Simulation summary

According to r2SCAN+rVV10, fluorinated monoclinic ZrO₂(001), with 7.5 bridging F per nm², after replacing 1.9 O per nm² by 2 F each (surface unit cell of 1.07 nm²) (remark: a rebuilt layer, which a real surface needn't reach) has an E_HOMO of the slab's top half (vs. vacuum level) of -8.91 eV and an E_CBM − E_vac for the slab's top half of -4.38 eV.
At the r2SCAN+rVV10 level, initially bare α-Al2O3(0001), after replacing 7.3 O per nm² by S (surface unit cell of 1.37 nm²) (remark: a rebuilt layer, which a real surface needn't reach) shows an E_HOMO of the slab's top half (vs. vacuum level) of -6.53 eV and an E_CBM − E_vac for the slab's top half of -3.05 eV.
According to r2SCAN+rVV10, Br-adsorbed Si(111) (θ = 7.8 Br/nm², clean starting surface: 2×2 with adatoms and rest atoms) (surface unit cell of 1.53 nm²) (remark: a rebuilt layer, which a real surface needn't reach; this method missed its lab check on level shifts) has an E_HOMO of the slab's top half (vs. vacuum level) of -5.70 eV and an E_CBM − E_vac for the slab's top half of -4.49 eV.
At the HSE06//r2SCAN+rVV10 level, the (0001) surface of β-Si₃N₄ bearing 6.0 OH and 6.0 NH per nm², after 4.0 OH per nm² were replaced by Br (surface unit cell of 1.50 nm²) (remark: the starting surface has a lower form) shows an E_HOMO of the slab's top half (vs. vacuum level) of -7.06 eV and an E_CBM − E_vac for the slab's top half of -1.22 eV.